Cd$_6$S$_7$Zn (space group I$\bar{4}$m2) by PET-OMat-S+D3(BJ) (machine-learned potential) -> mean atomic volume 24.3 Å3/atom
O$_4$TiV (space group Cmmm), same cell size and shape as WVO$_4$ by vdW-DF2 -> DOS(E$_F$) 0.423 states/eV per atom, spin polarisation in the vicinity of the Fermi level 100 %, largest atomic spin magnetic moment 1.052 μ_B
C$_4$MoNbTi$_2$ (space group R3m), under +6.75% shear between [0001] and [1$\bar{1}$00] by PBE -> average nearest-neighbour interatomic distance 2.148 Å, smallest first-neighbour distance of niobium 2.179 Å, largest Nb–ligand distance in the first coordination shell 2.273 Å
AlIn$_4$P$_2$Sb$_3$ (space group R3m) by PET-OMAD-S+D3(BJ) (machine-learned potential) -> mean atomic volume 28.6 Å3/atom
SnSi5C6 (space group P3m1) by r²SCAN -> bulk modulus 206 GPa
BaO$_6$SnSrZr (space group F$\bar{4}$3m), +1.5% [001] uniaxial strain by PET-OMat-S (machine-learned potential) -> mean atomic volume 14.7 Å3/atom
AlWN2 (space group R-3m) by PET-MAD-S 1.6 (machine-learned potential) -> elastic stiffness c44 260.5 GPa, polycrystalline Poisson's ratio ν (Hill average) 0.209, longitudinal sound velocity v$_l$ (polycrystalline) 7.701 km/s, transverse acoustic velocity v$_T$ in polycrystalline form 4.673 km/s, elastic-constant Debye temperature T$_D$ 736.7 K
NiPd (space group Pm$\bar{3}$m) by MEAM (force field) -> energy relative to the C2/m phase 267.6 meV/atom